compound  case  method  remark  shortest edge of the pseudocubic cell [Å]  middle edge of the pseudocubic cell [Å]  longest edge of the pseudocubic cell [Å]
N-doped tetragonal (P42/nmc) ZrO₂ with N on 3.12% of anion sites and charge-compensating O vacancies on 1.56% of O sites  Zr₃₂O₆₁N₂ supercell in its lowest-energy orientation, clamped to the 0% biaxially strained (111) plane of the polar phase  DFT (PBEsol)  not checked against measurements  5.079  5.082  5.168
Mg-doped m-ZrO₂ (P21/c), 9.38 cat% Mg, with 4.69% compensating O vacancies  zero external stress, random alloy modelled by one Zr₂₉Mg₃O₆₁ SQS  HSE06 hybrid DFT  not checked against measurements  5.156  5.170  5.302
tetragonal (P42/nmc) HfO2 with Mg on 3.12% of the cation sites and compensating vacancies on 1.56% of the O sites  clamped to the polar phase's (001) plane at -2% biaxial strain, in its own lowest orientation, one quasi-random Hf31MgO63 cell  DFT (PBEsol)  not checked against measurements  4.915  5.116  5.185
monoclinic (P21/c) HfO2 with Te on 12.5% of the cation sites  stress-free, one quasi-random Hf28Te4O64 cell  r2SCAN meta-GGA  not checked against measurements  5.161  5.184  5.366
monoclinic ZrO₂, space group P21/c, with Gd on 6.25% and Nb on 6.25% of cation sites  zero external stress, random alloy modelled by one Zr₂₈Gd₂Nb₂O₆₄ SQS  HSE06 hybrid DFT  not checked against measurements  5.161  5.207  5.340
monoclinic P21/c HfO₂ with uncompensated V_O on 1.56% of the O sites  Hf₃₂O₆₃ supercell in its lowest-energy orientation, clamped to the -2% biaxially strained (111) plane of the polar phase  DFT-LDA  not checked against measurements; the monoclinic phase is strongly distorted  4.969  5.102  5.282
tellurium-doped HfO₂, antipolar orthorhombic phase (Pbca), dopant concentration 6.25% of cation sites  zero external stress, random alloy modelled by one Hf₃₀Te₂O₆₄ SQS  r2SCAN+rVV10  not checked against measurements  5.011  5.069  5.236
ZrO₂ with the monoclinic P21/c structure and 6.25% cationic substitution by C  zero external stress, random alloy modelled by one Zr₃₀C₂O₆₄ SQS  DFT-LDA  not checked against measurements  5.120  5.132  5.274
Ba-doped m-ZrO₂ (P21/c), 3.12 cat% Ba, with 1.56% compensating O vacancies  polar-phase (111) in-plane lattice, ε∥ = +2%, this phase in its lowest-energy epitaxial orientation, single quasirandom Zr₃₁BaO₆₃ supercell  r2SCAN meta-GGA  not checked against measurements  5.000  5.178  5.362
orthorhombic Pbca (antipolar) ZrO₂ doped with La at a 6.25% cation-site fraction and O-deficient through 1.56% compensating and 1.56% uncompensated O-site vacancies  zero external stress, random alloy modelled by one Zr₃₀La₂O₆₂ SQS  r2SCAN meta-GGA  not checked against measurements  5.067  5.138  5.295
HfO₂ with the antipolar Pbca structure  on a (111) polar-phase template at -3% epitaxial strain, each phase in its own minimum-energy orientation  r2SCAN+rVV10  not checked against measurements  4.942  4.994  5.161
monoclinic (P21/c) ZrO₂ where Y and Ce occupy 6.25% and 3.12% of the cation sites and compensating vacancies occupy 1.56% of the O sites  zero external stress, random alloy modelled by one Zr₂₉Y₂CeO₆₃ SQS  r2SCAN meta-GGA  -  5.182  5.243  5.347
antipolar Pbca phase of Hf₀.₅Zr₀.₅O₂ with Gd substituted on 6.25% of the cation sites and 1.56% of the O sites vacant for charge compensation  polar-phase (111) in-plane lattice, ε∥ = -3%, this phase in its lowest-energy epitaxial orientation, single quasirandom Hf₁₅Zr₁₅Gd₂O₆₃ supercell  DFT-LDA  not checked against measurements  4.936  4.991  5.152
Sn-substituted HfO₂ with the tetragonal P42/nmc structure and an Sn cation fraction of 12.5%  zero external stress, random alloy modelled by one Hf₂₈Sn₄O₆₄ SQS  r2SCAN+rVV10  not checked against measurements; the tetragonal cell is distorted, and is tetragonal only on average  5.057  5.063  5.226
tetragonal polymorph of ZrO₂ (P42/nmc) with 12.5% of its cation sites taken by Al and 6.25% by Mo  zero external stress, random alloy modelled by one Zr₂₆Al₄Mo₂O₆₄ SQS  DFT (PBEsol)  not checked against measurements; the tetragonal cell is distorted, and is tetragonal only on average  5.029  5.045  5.208
Cd-doped m-Hf₀.₅Zr₀.₅O₂ (P21/c), 9.38 cat% Cd, with 4.69% compensating O vacancies  zero external stress, random alloy modelled by one Zr₁₅Hf₁₄Cd₃O₆₁ SQS  DFT-LDA  not checked against measurements  5.104  5.129  5.251
monoclinic (P21/c) Hf0.5Zr0.5O2  clamped to the polar phase's (101) plane at +3% biaxial strain, in its own lowest orientation, one quasi-random Hf16Zr16O64 cell  DFT (PBEsol)  not checked against measurements  5.000  5.129  5.185
Sr-substituted polar orthorhombic ZrO₂ with Sr on 3.12% of cation sites and 1.56% of the O sites vacant to compensate it  polar-phase (111) in-plane lattice, ε∥ = -1%, this phase in its lowest-energy epitaxial orientation, single quasirandom Zr₃₁SrO₆₃ supercell  r2SCAN+rVV10  not checked against measurements  5.048  5.088  5.259
t-phase (P42/nmc) HfO₂ with an uncompensated O-vacancy concentration of 3.12% of O sites  Hf₃₂O₆₂ supercell in its lowest-energy orientation, clamped to the +2% biaxially strained (111) plane of the polar phase  DFT (PBEsol)  not checked against measurements; the tetragonal cell is distorted, and is tetragonal only on average  5.053  5.080  5.196
Gd-doped, O-deficient tetragonal ZrO₂ (P42/nmc) with Gd on 6.25% of cation sites and compensating vacancies on 1.56% of O sites  polar-phase (111) in-plane lattice, ε∥ = -3%, this phase in its lowest-energy epitaxial orientation, single quasirandom Zr₃₀Gd₂O₆₃ supercell  r2SCAN+rVV10  not checked against measurements; the tetragonal cell is distorted, and is tetragonal only on average  5.117  5.134  5.256
(La, Ge)-codoped HfO₂ in the antipolar Pbca structure (12.5% and 6.25% cation substitution, respectively, with compensating vacancies at 3.12% of O sites)  zero external stress, random alloy modelled by one Hf₂₆La₄Ge₂O₆₂ SQS  DFT (PBEsol)  not checked against measurements  5.067  5.123  5.256
ZrO₂ with the monoclinic P21/c structure and 6.25% cationic substitution by Si  polar-phase (001) in-plane lattice, ε∥ = +2%, this phase in its lowest-energy epitaxial orientation, single quasirandom Zr₃₀Si₂O₆₄ supercell  DFT (PBEsol)  not checked against measurements  5.118  5.139  5.396
ZrO₂ with the monoclinic P21/c structure and 6.25% cationic substitution by Ge  zero external stress, random alloy modelled by one Zr₃₀Ge₂O₆₄ SQS  DFT (PBEsol)  not checked against measurements  5.115  5.157  5.327
HfO₂ in the orthorhombic Pbcn structure with 6.25% Ce substitution on the cation sublattice  polar-phase (001) in-plane lattice, ε∥ = -1%, this phase in its lowest-energy epitaxial orientation, single quasirandom Hf₃₀Ce₂O₆₄ supercell  r2SCAN+rVV10  not checked against measurements  4.996  5.199  5.663